| Compound | Space group | System | Theory | Remark | Result |
|---|---|---|---|---|---|
| AuAgEu2As2 | P-6m2 | - | PBEsol | - | N(E) within ~0.2 eV of EF 1.369 states/eV per atom; spin polarization P close to the Fermi level 97.41 %; maximum atom-resolved spin moment 6.575 μ_B |
| ordered Sc2Se1.5Te1.5 | R-3m | (0001) in-plane biaxial strain of +1.5% | SevenNet-0+D3(BJ) (machine-learned potential) | - | average volume per atom 25.9 Å³/atom |
| Zn4CdMgTe6 | P3m1 | - | HSE06 | - | lattice parameter along the a axis 4.424 Å; c 21.80 Å; D_calc 5.230 g/cm3; mean nearest-neighbor separation 2.684 Å |
| TiFe2In | P4/mmm | - | PBEsol | - | net magnetic moment μ 0.26 μ_B/atom |
| Al5Zn3Sr2 | P-4m2 | under biaxial strain of +3% in the (110) plane, other dimensions fixed | PBEsol | - | E_strained − E_unstrained 14.64 meV/atom; average of the two in-plane principal stresses (tension taken as positive) 3.679 GPa |
| Sr2AsI | R-3m | - | SevenNet-l3i5 (machine-learned potential) | - | C44 13.05 GPa; Hill-averaged Poisson ratio 0.304; longitudinal wave speed cL in a polycrystal 3.299 km s⁻¹; shear sound speed (polycrystalline) 1.751 km s⁻¹; θD^el 175.4 K |
| AlLiNb4C2 | P-6m2 | - | r2SCAN | - | average volume per atom 15.2 Å³/atom |
| ordered CsPbAs0.5P0.5 | R3m | - | HSE06 | - | theoretical E_gap 0.79 eV |
| ZnNa2GeTe4 | I-4 | - | PET-OMat-S (machine-learned potential) | - | lowest ω_opt(Γ) (< 0 if imaginary) 46.30 cm^-1 |
| ZnHf5 | P4/mmm | - | MS-PBEl | - | ΔEf -0.05 eV atom⁻¹ |
| Cu2Sr2O5 | Pbam | uniaxially strained by -1% along [001] | mBEEF | - | N(E) within ~0.4 eV of EF 0.402 states/eV per atom |
| CsNa2As | Fm-3m | - | PBEsol | - | average volume per atom 28.1 Å³/atom |
| WNbSe4 | Cm | - | r2SCAN+rVV10 | - | ΔEf -0.79 eV atom⁻¹ |
| HfIn2MgO6 | R-3 | uniaxially strained by -0.5% along [1-100] | optB88-vdW | - | theoretical E_gap 2.70 eV |
| TiMoReTe6 | Cm | - | rev-vdW-DF2 | - | ΔEf -0.24 eV atom⁻¹ |
| AgLiRbF6 | P-31c | - | PET-MAD-S 1.6 (machine-learned potential) | without LO-TO splitting | maximum zone-center phonon frequency (no LO-TO splitting) 551 cm^-1 |